formula  space group  system  functional  energy of formation [eV/atom]
fergusonite HoTaO4  No. 15  -  r2SCAN meta-GGA  -3.58
Ge1 Mg7 O12 Zn4  No. 156  -  r2SCANh  -2.26
Hf3 Se2  No. 139  -  vdW-DF-cx  -0.97
ScIrCu  Imma  -  r2SCAN meta-GGA  -0.63
La1 O6 Ru1 Sr1 Zn1  No. 7  -  r2SCAN meta-GGA  -2.39
Ge1 In2 Se1  No. 122  -  HSEsol  -0.28
As2 Bi4 Se3  No. 164  -  HSE06+D3  -0.22
Sc2AlH2  I4/mmm  -  r2SCAN meta-GGA  -0.65
Ba1 Bi1 In2  No. 63  -  r2SCAN+rVV10  -0.58
NiHf7O16  P1  no spin  r2SCAN0  -3.42
Cs1 Na1 S3  No. 36  -  HSE06 hybrid DFT  -0.81
Hg1 S2 Zr1  No. 12  -  HSE06+D3  -1.26
Al1 Ni2  No. 164  -  r2SCAN meta-GGA  -0.48
Co8 Nb8 O48 Pb1 Sr15  No. 216  -  r2SCAN+U  -2.74
Ga2SiTe  I-42d  -  HSE06+D3  -0.16
CdI2-type IrTe2  -  -  vdW-DF-cx  -0.23
Ho6 O12 W1  No. 148  -  r2SCAN meta-GGA  -3.69
Ag1 O8 Ru1 S2  No. 12  -  r2SCAN meta-GGA  -1.16
Os  P63/mmc  -  r2SCAN meta-GGA  0.00
Mg1 S2  No. 205  -  r2SCAN meta-GGA  -1.12
roemerite (Fe3(SO4)4·14H2O)  -  -  r2SCAN+rVV10  -1.25
Br2 F2 Sn1  No. 15  -  r2SCAN+rVV10  -1.71
ordered HgTe0.875S0.125  No. 216  -  r2SCAN+rVV10  -0.15
In5 Lu6 O18 Sb1  No. 8  -  r2SCANh  -2.76